## CoTaTe2 (space group P3m1)
r2SCAN+rVV10 results
formation enthalpy: -0.39 eV/atom

## Ca2O6Sr (space group No. 194)
DFT-r2SCAN results
r2SCAN electronic dielectric constant: 2.82

## rubidium strontium hafnium oxide (Rb2SrHfO4) (space group No. 13), compare: mixture
DFT-PBE results
equilibrium volume V0 (GGA-PBE): 17.58 A^3/atom
formation energy (DFT-PBE): -2.484 eV/atom

## lithium manganese chromium oxide (LiMn3Cr2O8) (space group No. 8)
r2SCAN+U results
formation enthalpy: -2.20 eV/atom

## FO3ScSr2 (space group No. 129)
DD-r2SCANH with spin-orbit coupling results
bandgap difference (lowest direct − fundamental, DD-r2SCANH): 0.27 eV

## Zr3Bi (space group I-4)
DFT-r2SCAN results
formation enthalpy: -0.32 eV/atom

## Mg-Ni-Zn-Sn compound MgNiZnSn (space group No. 216)
DFT-r2SCAN results
net spin moment: 0.00 μB per atom

## Bi4Pb2Sb2Te11 (space group No. 166)
DFT-r2SCAN results
formation enthalpy: -0.28 eV/atom